Computed values

According to r²SCAN and r²SCAN+rVV10, ordered InSe₀.₂₅S₀.₇₅ (Pmn2₁, #31) has a static dielectric constant ε0 of 11.7. According to r²SCAN and r²SCAN+rVV10, BiSb₇Te₁₂ (C2/m, #12) has an optical dielectric constant of 35.6, an ionic permittivity of 103, a refractive index (RI) of 5.97, a linear birefringence of 1.500, a reflectivity below the band gap of 0.508 and an electronic polarizability volume of 146 Å³ per formula unit.